{"formula": "cubic O3Y2", "sg": "Ia-3, no. 206", "case": "H_i-Al_Y associate, charge 0, spin 1/2, on the Y site with 6 O at a mean 2.28 Å, about C1 symmetry, nucleus: Y with 6 O at 2.20 to 2.46 Å, 3.97 Å from the atom with the most spin", "xc": "HSE06", "remark": "this charge is never the stable one; the isotropic part lacks core polarization", "⁸⁹Y Fermi contact coupling a_iso [MHz]": -16.9, "⁸⁹Y uniaxial hyperfine constant (A∥ − a_iso)/2 [MHz]": -2.40}